Calculations on orthorhombic CuGa (Pnma, orthorhombic) with r2SCAN meta-GGA yield a bare plasma frequency ω_pl of 6.37 eV, a root mean square (RMS) electron velocity on the Fermi surface of 9.99 ×10⁵ m/s, a ρ_0 × λ of 12.8 ×10⁻¹⁶ Ω m², a min. plasma freq. of 5.54 eV, a ħω_p (max) of 7.07 eV and a resistivity–mean free path product along the best axis of 11.0 ×10⁻¹⁶ Ω m². Calculations on monoclinic AgAu₂Zn₄ (P2₁/m, monoclinic) with r2SCAN meta-GGA yield a bare plasma frequency ω_pl of 5.89 eV, a root mean square (RMS) electron velocity on the Fermi surface of 9.90 ×10⁵ m/s, a ρ_0 × λ of 15.0 ×10⁻¹⁶ Ω m², a min. plasma freq. of 5.23 eV, a ħω_p (max) of 6.64 eV and a resistivity–mean free path product along the best axis of 13.0 ×10⁻¹⁶ Ω m².